Calculated properties

TaC (Fm-3m), I migration by the interstitial mechanism, at rest I takes a site of C and pushes that atom out, under 1 bar each of HI and H2, as if the solution stayed dilute and no compound formed
functional: r2SCAN+rVV10 + harmonic transition-state theory on rescaled r2SCAN geometries and vibrations
remark: not checked against measurements; the small cell strains the interstitial, raising its energy; the small cell strains the saddle, raising its energy; a lower path may have been missed
log10 of the permeability in atoms/(m s) (100 °C): -246.8
log10 of the permeability in atoms/(m s) (400 °C): -129.3
log10 of the permeability in atoms/(m s) (800 °C): -74.7

thermal ALD of Mo2N on Mo/N-terminated β-Mo2N(001) from Mo(CO)6, then N2H4, doses: 10 Pa for 2 s then 100 Pa for 10 s, with 5 s purges
functional: a mean-field microkinetic model on RPBE//rev-vdW-DF2 (worse than guessing on published processes)
remark: this model missed its lab check; the model lacks some of a nitride's states, so a lack of growth may be false; growth from the precursor alone may be false; the model has no sink for the precursor's carbon, so any that stays limits growth; saturation is unsure, as dense layers rebuild the surface; unlimited, CVD-like growth from an endless supply of gas, off the film's composition, with solid Mo2C favoured; the amount may depend on the film's assumed reach; the precursor alone deposits more if its residues can form a compound; not yet steady
net Mo growth per cycle (200 °C): 53 atoms/nm²
net N growth per cycle (200 °C): 53 atoms/nm²

Ti$_3$AlC(001)/monoclinic HfO$_2$(001)/Ti$_3$AlC(001), O atom (bonded to 3 Hf at 2.01 to 2.12 Å; 2.6 Å from the defect's centre; 3.5 Å into the monoclinic HfO2(001) from the electrode's outer plane) at interstitial O (1.9 Å into the monoclinic HfO2(001) from the electrode's outer plane) in a stack
functional: PBEsol ΔSCF on r2SCAN geometries
remark: atoms' shifts narrowly missed their lab check; one small model of the interface; the stack's own moments are left out; the oxide's binding energies are probably too high
core-level O 1s binding energy (from the Fermi level, calibrated to one measured line): 531.33 eV

GaAs, carbon–gallium complex (CAs–GaAs), lowest formation energy configuration for each q
functional: DD-r2SCAN
remark: the spin is unsure
lowest principal value of the elastic dipole (positive if it expands the crystal) (charge +1, Fermi level at the valence band top): -11.8 eV
middle principal value of the elastic dipole (positive if it expands the crystal) (charge +1, Fermi level at the valence band top): -10.8 eV
highest principal value of the elastic dipole (positive if it expands the crystal) (charge +1, Fermi level at the valence band top): -1.5 eV

a-In–Ga–Zn–O with cation ratio In:Ga:Zn = 2:3:1, O atom (bonded to 1 In, 1 Ga and 1 Zn; 2.56 Å from the defect) at interstitial H (charge +1; as a hydroxyl; nearest metals Zn at 2.5 Å, Ga at 2.6 Å, In at 2.6 Å, In at 2.7 Å and In at 2.7 Å)
functional: LAK on r2SCAN geometries
remark: such values missed their lab check; a learned potential made the glass
quadrupole coupling C_Q of ¹⁷O: 4.74 MHz

GaN, silver at an interstitial site (Ag$_{\mathrm{i}}$), charge +2, spin 1/2, about Cs symmetry, nucleus: Ga with 4 N at 1.90 to 1.95 Å, 1.9 Å from the atom with the most spin
functional: PBEsol on HSE06 geometries
quadrupole coupling eQVzz/h of ⁶⁹Ga: 15.5 MHz
net spin on the atom (in its Voronoi cell): -0.001 electrons

rutile MgF$_2$, magnesium-site carbon (CMg)
functional: HSE06
remark: the host's gap may be too narrow
transition level above valence band (+2/+1): 4.46 eV
transition level below conduction band (+2/+1): 5.00 eV
transition level above valence band (+1/0): 4.91 eV
transition level below conduction band (+1/0): 4.56 eV
transition level above valence band (0/-1): 5.82 eV
transition level below conduction band (0/-1): 3.64 eV

a shorted capacitor of wurtzite GaN (0001) between NiO2-ended LaNiO3(001) electrodes, 8 cation planes thick, cubic perovskite LaNiO3 strained to fit the film, single domain, at the interface that the polarization points away from
functional: r2SCAN+rVV10
remark: not checked against measurements; an electrode reconstructed; an interface reacted
areal density of N-N bonds: 2.3 per nm²
shortest length of N-N bonds: 1.10 Å
mean length of N-N bonds: 1.10 Å

HfZrO$_4$ (Pc, monoclinic), fluorine–lanthanum complex (FO–LaHf), polar orthorhombic phase, Hf and Zr in alternate (001) planes, charge +1, spin 1/2, on the O site with 1 Hf and 2 Zr at a mean 2.11 Å, about C1 symmetry, nucleus: O with 1 O at 2.07 Å, 2 Hf at 2.20 to 2.25 Å and 2 Zr at 2.21 to 2.35 Å, 2.07 Å from the atom with the most spin
functional: r2SCAN on HSE06 geometries
remark: a lower, rearranged state exists; in a test radical the isotropic part was over 25% off the all-electron value
isotropic ¹⁷O hyperfine coupling a: -86.5 MHz
axial ¹⁷O hyperfine coupling b (A∥ = a + 2b): -63.9 MHz

surface reaction MoO(OH)Br$_2$* → MoOBr$_2$* + OH* on tetragonal MoSi$_2$(110) (Mo/Si termination)
functional: optB88-vdW//rev-vdW-DF2
remark: this method puts whole depositions too far uphill
reaction energy (each species adsorbed separately): 0.01 eV

amorphous gallium zinc oxide with an atomic Ga:Zn ratio of 1:2, Zn atom (with a share of the trapped electrons; neighbours O at 1.94, 2.00 and 2.21 Å; nearest metal Zn at 2.48 Å; 2.31 Å from the defect) at interstitial H (charge -1; as a hydroxyl; nearest metals Zn at 2.3 Å, Zn at 2.4 Å, Zn at 2.6 Å, Zn at 2.7 Å and Ga at 3.0 Å)
functional: HSE06 on r2SCAN geometries
remark: such values missed their lab check; a learned potential made the glass; metals trap two of the electrons, and in HSE06 such forms are almost never as stable as charge +1; includes a lasting rearrangement of the glass
quadrupole coupling C_Q of ⁶⁷Zn: 25.0 MHz
field-gradient asymmetry η: 0.58

hydroxylated monoclinic ZrO$_2$ (-111) facet with 4.5 μ-OH groups per nm², intact adsorbed SiH3(NiPr2), θ = 0.75 nm⁻²
functional: r2SCAN on r2SCAN+rVV10 geometries
remark: a bond of the surface opens
shift of the vacuum level by the adsorbate (relative to the adsorbate-free surface): 0.06 eV

amorphous InGaZnO4, Zn atom (bonded to 5 O; 3.60 Å from the defect) at an O vacancy with one H 3.4 Å away (charge -1; as H on metal; the missing O was bonded to 3 In and 1 Ga; the metals nearest to the vacant site are Ga at 1.5 Å, Zn at 1.9 Å, Ga at 2.2 Å, Zn at 3.2 Å and Ga at 3.3 Å)
functional: HSE06 on r2SCAN geometries
remark: such values missed their lab check; a learned potential made the glass; metals trap two of the electrons, and in HSE06 such forms are almost never as stable as charge +1
quadrupole coupling C_Q of ⁶⁷Zn: 17.8 MHz

a single Cu adatom at a B step (with a triangular microfacet) of Ag(111)
functional: transition-state theory on PBEsol with r2SCAN+rVV10's prefactor
remark: the same calculation in r2SCAN+rVV10 missed its lab check on barriers
rate per path of hopping along the step's foot (25 °C): 6.9e+06 s⁻¹
rate per path of hopping along the step's foot (100 °C): 8.7e+07 s⁻¹
rate per path of hopping along the step's foot (250 °C): 1.6e+09 s⁻¹
rate per path of hopping along the step's foot (400 °C): 7.8e+09 s⁻¹

wurtzite BeO (P6$_3$mc, hexagonal), fluorine–vacancy complex (FO–VBe), lowest formation energy configuration for each q
functional: DD-r2SCAN
remark: not checked against measurements
lowest principal value of the elastic dipole (positive if it expands the crystal) (charge 0): 2.1 eV
middle principal value of the elastic dipole (positive if it expands the crystal) (charge 0): 5.1 eV
highest principal value of the elastic dipole (positive if it expands the crystal) (charge 0): 5.8 eV

HCOOH* dissociation into CHOH* + O* on the Ir(211) surface at an acac coverage of 1.6 nm⁻², 1.82 nm² cell, acac: acetylacetonate
functional: RPBE//rev-vdW-DF2
remark: the layer has a lower arrangement that the search missed; counts from the reactant's rearranged layer; the top may be too high, as its layer is in a higher form than the reactant's; the search may have missed a lower arrangement of the layer
reverse activation barrier from the separately adsorbed products: 1.43 eV